Computed values

crystal & space group & system & theory & remark & result & measured \\
\hline
Ni$_{2}$CuZn$_{3}$ (1 1 0) surface & P4/mmm & 7.6 Å thin film & PW91 & - & calculated E$_{g}$ 0.00 eV & - \\
orthorhombic tridymite (SiO2) & C2221 & Ga substituting for Si, 1 in 12 & PET-OMat-S (machine-learned potential) & - & substitutional energy 4.94 eV & - \\
C & - & substitutional boron in a sheet, +3.2% in-plane biaxial strain, 1 in 32 substituted & PBE & doubtful: it includes the strain energy of another functional's geometry & substitutional energy 0.64 eV & - \\
Li4Ag2ZnGe & R3m & Si substituting for Ge, 1 in 4 & PBEsol & doubtful & substitutional energy 0.19 eV & - \\
In$_{4}$AlGaN$_{6}$ & Cm & - & PET-OMat-S (machine-learned potential) & - & isotropic shear modulus μ (Hill approximation) 69.33 GPa; Young's modulus (Voigt–Reuss–Hill average) 177.7 GPa; ω$_{max}$(Γ) of the simulation cell 660.5 cm-1; alloy formation enthalpy from the Cm parent compounds In$_{2}$AlN$_{3}$ and In$_{2}$GaN$_{3}$ 1.046 meV per atom; isotropic Poisson ratio (VRH) 0.281; empirical-model Hv 10.47 GPa & - \\
Sb2Se2Te & R3m & sheet, 3 layers & PBE+D3(BJ) & - & cleavage energy 0.49 J/m^2 & - \\
BaSrO$_{2}$ (1 1 0) surface & P4/mmm & 8.2 Å thin film & WC & - & γ$_{surf}$ 0.53 J/m^2 & - \\
Ca$_{2}$Si$_{3}$C & R32 & phosphorus dopant on a carbon site, 1 out of 4 & PBEsol & - & electronic DOS in a window of about ±0.4 eV centered on the Fermi energy 0.318 states/eV per atom & - \\
YNi$_{2}$Pt$_{3}$ & Cmmm & - & vdW-DF-cx & doubtful: it includes the strain energy of another functional's geometry & alloy formation enthalpy from the P6/mmm parent compounds YNi$_{5}$ and YPt$_{5}$ -79.72 meV per atom & - \\
GaSBr & Pmmn & sheet, 2 layers & PET-OMat-S+D3(BJ) (machine-learned potential) & - & cleavage energy 0.26 J/m^2 & - \\
AlInGa4P4As2 & Cm & (010) surface, 5.9 Å film & r2SCAN & - & calculated E$_{g}$ 0.38 eV & - \\
zinc-blende AlAs & F-43m & (110) surface, 18.1 Å film & MS2 & - & valence band maximum below the vacuum level 5.64 eV & AlAs (F-43m): ionisation energy 6 eV \\